First-principles data

compound	symmetry	system	theory	substitutional energy [eV]
C40 CrSi2	P6222	Re substituting for Cr, 1 in 9	DFT (r2SCAN)	0.46
Ru$_2$Al$_3$	I4/mmm	Ga at the Al position ($\mathrm{Ga_{Al}}$) (next to 9 Al and 5 Ru), 1 in every 27 substituted	DFT (r2SCAN)	0.63